Computed values

- Cs2RbCuWSeS4 (space group P21/m): DFT (PBEsol) formation energy -0.88 eV/atom
- rhombohedral BNi4P7 (space group R3, No. 146): DFT-LDA formation energy -0.31 eV/atom